Computed values

- pristine NiAl(110), surface Ni atom (bonded to 6 Al and 4 Ni, and to 2 C of the adsorbate; 0.1 Å above the adsorbate-free surface's top heavy atom; one of 2 alike) beside intact adsorbed C2H2, at a coverage of 1.08/nm²: PBEsol ΔSCF on r2SCAN+rVV10 geometries (remark: its lab check passed, but had no case like this) Ni 2p3/2 core-level binding energy relative to E$_{F}$ (calibrated against one experimental peak) 852.58 eV, ΔE$_{B}$(Ni 2p3/2) relative to the substrate line -0.29 eV
- clean NiSi(010) surface (indexed in Pnma with b as the shortest axis), surface Ni atom (bonded to 5 Si, and to As of the adsorbate; 0.1 Å below the adsorbate-free surface's top heavy atom) beside reacted AsH3 (split into AsH (on Ni and Si) and 2 × H (on Si)), at a coverage of 0.89/nm²: RPBE ΔSCF on r2SCAN+rVV10 geometries (remark: its lab check passed, but had no case like this; the thin slab distorts; the surface is metastable, as it has a lower form; its calibration, in a metal, may not carry over; other products may be lower) Ni 2p3/2 core-level binding energy relative to E$_{F}$ (calibrated against one experimental peak) 853.13 eV